DFT results

* amorphous mixed oxide of indium, gallium and zinc in the atomic proportions 1:1:2, Zn atom (bonded to 4 O; 2.82 Å from the defect) at interstitial H (charge -1; as H on metal; nearest metals Ga at 1.7 Å, In at 1.9 Å, Zn at 2.8 Å, Zn at 2.9 Å and Zn at 3.2 Å): r²SCAN (remark: such values missed their lab check; a learned potential made the glass; usually not the lowest form at this charge) ⁶⁷Zn quadrupolar coupling constant C_Q -18.3 MHz, quadrupolar asymmetry 0.81
* a-In-Zn-O (cation ratio In:Zn = 1:1), Zn atom (bonded to 4 O at 1.88 to 2.04 Å), defect-free, melt-quenched sample 7: r²SCAN (remark: such values missed their lab check; a learned potential made the glass) ⁶⁷Zn quadrupolar coupling constant C_Q -19.6 MHz, quadrupolar asymmetry 0.76
* a-Ga-Zn-O (cation ratio Ga:Zn = 1:5), Zn atom (bonded to 4 O at 1.94 to 2.08 Å), defect-free, melt-quenched sample 4: HSE06 on r2SCAN geometries (remark: such values missed their lab check; a learned potential made the glass) ⁶⁷Zn quadrupolar coupling constant C_Q 22.5 MHz
* amorphous mixed oxide of indium, gallium and zinc in the atomic proportions 1:3:6, Zn atom (bonded to 4 O; 3.50 Å from the defect) at an O vacancy (charge +2; the missing O was bonded to 1 Ga and 2 Zn; nearest metals Zn at 2.3 Å, Zn at 2.4 Å, Ga at 2.5 Å, Zn at 2.9 Å and Ga at 3.0 Å): r²SCAN (remark: such values missed their lab check; a learned potential made the glass) ⁶⁷Zn quadrupolar coupling constant C_Q 27.7 MHz, quadrupolar asymmetry 0.36
* amorphous In-Zn oxide (In:Zn = 1:3), Zn atom (bonded to 5 O; 3.70 Å from the defect) at an O vacancy with one H 3.9 Å away (charge -1; as H on metal; the missing O was bonded to 1 In and 3 Zn; the metals nearest to the vacant site are Zn at 1.5 Å, Zn at 1.7 Å, Zn at 1.8 Å, Zn at 2.6 Å and Zn at 2.9 Å): r²SCAN (remark: such values missed their lab check; a learned potential made the glass; metals trap two of the electrons, and in HSE06 such forms are almost never as stable as charge +1) ⁶⁷Zn quadrupolar coupling constant C_Q 18.0 MHz, quadrupolar asymmetry 0.64
* a-Ga-Zn-O (cation ratio Ga:Zn = 1:2), Zn atom (with a share of the trapped electrons; neighbours O at 1.96, 1.99 and 2.07 Å; nearest metal Ga at 2.55 Å; 1.65 Å from the defect) at an O vacancy (charge 0; the missing O was bonded to 1 Ga and 3 Zn; nearest metals Ga at 1.4 Å, Zn at 1.6 Å, Zn at 2.2 Å, Zn at 2.3 Å and Zn at 3.2 Å): HSE06 on r2SCAN geometries (remark: such values missed their lab check; a learned potential made the glass) ⁶⁷Zn quadrupolar coupling constant C_Q 10.1 MHz, quadrupolar asymmetry 0.54
* amorphous mixed oxide of indium, gallium and zinc in the atomic proportions 3:1:1, Zn atom (bonded to 5 O at 1.94 to 2.15 Å), defect-free, melt-quenched sample 8: HSE06 on r2SCAN geometries (remark: such values missed their lab check; a learned potential made the glass) ⁶⁷Zn quadrupolar coupling constant C_Q 17.0 MHz
* amorphous mixed oxide of indium, gallium and zinc in the atomic proportions 1:1:4, Zn atom (bonded to 4 O at 1.90 to 2.02 Å), defect-free, melt-quenched sample 5: r²SCAN (remark: such values missed their lab check; a learned potential made the glass) ⁶⁷Zn quadrupolar coupling constant C_Q 17.5 MHz, quadrupolar asymmetry 0.69